According to r2SCAN+SOC, the (110) surface of ordered Sc0.5In0.5N [P4/mmm] (t_film = 4.6 Å) (remark: doubtful: it includes the strain energy of another functional's geometry) has a surface energy of 1.12 J/m2.
According to PBE+D3, the (100) surface of copper indium diselenide (CuInSe2) [Pmn2_1] (t_film = 8.3 Å) (remark: doubtful: it includes the strain energy of another functional's geometry) has a surface energy of 0.56 J/m2.
According to r2SCAN+rVV10, the (100) surface of SrIn2Al2 [Imm2] (t_film = 7.1 Å) (remark: doubtful: it includes the strain energy of another functional's geometry) has a surface energy of 0.83 J/m2.
At the DFT-PBEsol level, the (001) surface of rutile molybdenum dioxide [P4_2/mnm] (t_film = 6.4 Å) (remark: doubtful: it includes the strain energy of another functional's geometry) shows a surface energy of 0.92 J/m2.
At the DFT-PBEsol level, the (010) surface of Ni3AgZn4 [Cmmm] (t_film = 18.0 Å) shows a surface energy of 1.99 J/m2.
At the PET-OMat-S (machine-learned potential) level, the (110) surface of Hf2RuNi [P4/mmm] (6.8 Å film) shows a surface energy of 1.72 J/m2.
Experiment gives Bi (phase not stated) a mean surface energy of 0.521 J/m² (512 K, in vacuum or argon). According to DFT-PBEsol, the (10-11) surface of rhombohedral bismuth [R-3m] (t_film = 11.3 Å) has a surface energy of 0.34 J/m2.
At the MACE-MPA-0 (machine-learned potential) level, the (100) surface of FeNbO4 [Cmmm] (9.8 Å film) (remark: not the ground state) shows a surface energy of 1.30 J/m2.
As measured, InAs (F-43m) has a surface energy of 0.43 J/m² (single crystal, (110) face, indentation). According to DFT-PBE, the (10-10) surface of wurtzite InAs [P63mc] (3.8 Å film) has a surface energy of 0.33 J/m2.
At the MACE-MPA-0 (machine-learned potential) level, the (110) surface of zinc-blende aluminum nitride (t_film = 9.3 Å) shows a surface energy of 2.18 J/m2.
According to SevenNet-l3i5 (machine-learned potential), the (11-20) surface of GaAlN2 [P3m1] (7.9 Å film) has a surface energy of 1.92 J/m2.
At the PET-OMAD-S+D3(BJ) (machine-learned potential) level, the (100) surface of ordered In0.5Ga0.5P [Pmn2_1] (t_film = 6.1 Å) shows a surface energy of 0.98 J/m2.
According to DFT-PBE, the (110) surface of RuCoZnGe [F-43m] (t_film = 4.1 Å) (remark: doubtful: it includes the strain energy of another functional's geometry) has a surface energy of 1.72 J/m2.
According to DFT-r2SCAN, the (010) surface of SnPbSi4Ge6 [Cm] (t_film = 12.2 Å) (remark: doubtful: it includes the strain energy of another functional's geometry) has a surface energy of 1.19 J/m2.
According to PBE+D3(BJ), the (11-20) surface of GaAlP2 [P3m1] (3.9 Å film) (remark: doubtful: it includes the strain energy of another functional's geometry) has a surface energy of 0.86 J/m2.
At the SevenNet-0 (machine-learned potential) level, the (110) surface of potassium fluoride (KF) [Fm-3m] (t_film = 9.4 Å) shows a surface energy of 0.43 J/m2.
According to DFT-PBE, the (100) surface of ordered PtGe0.5Si0.5 [Pmn2_1] (t_film = 7.3 Å) has a surface energy of 1.22 J/m2.
At the PET-OMat-S (machine-learned potential) level, the (001) surface of Co3Ni2Si10 [C2/m] (8.0 Å film) shows a surface energy of 1.62 J/m2.
At the MACE-MPA-0 (machine-learned potential) level, the (010) surface of GeZrO4 [P21/m] (7.4 Å film) shows a surface energy of 0.48 J/m2.
At the DFT-PBE level, the (001) surface of orthorhombic sodium tetrafluoroborate (t_film = 10.3 Å) (remark: doubtful: it includes the strain energy of another functional's geometry) shows a surface energy of 0.09 J/m2.
At the DFT-PBE level, the (100) surface of MnP-type platinum monogermanide (t_film = 8.6 Å) (remark: doubtful: it includes the strain energy of another functional's geometry) shows a surface energy of 1.28 J/m2.
According to DFT-PBEsol, the (11-20) surface of AgCuCl2 [P3m1] (t_film = 3.9 Å) (remark: doubtful: it includes the strain energy of another functional's geometry) has a surface energy of 0.09 J/m2.
According to DFT-r2SCAN, the (0001) surface of BaPb3 [R-3m] (t_film = 5.7 Å) (remark: doubtful: it includes the strain energy of another functional's geometry) has a surface energy of 0.32 J/m2.
At the TPSS level, the (100) surface of SrSnN2 [P4/nmm] (t_film = 6.0 Å) (remark: doubtful: it includes the strain energy of another functional's geometry) shows a surface energy of 0.94 J/m2.